DFT results

Q: What does HSE06+BSE give for Rb$_{4}$ClBr$_{3}$ (Pm$\bar{3}$m) (uniaxially strained by +1.2% along [110])?
A: The refractive index at 589 nm with excitons is 1.758.

Task: estimate the HSE06+BSE result for indium(III) phosphate (InPO$_{4}$) (I4$_{1}$/amd).
Answer: refractive index at 589 nm with excitons 1.873
As measured, InPO4 (orthorhombic, Cmcm) has a refractive index of 1.608 (least principal value).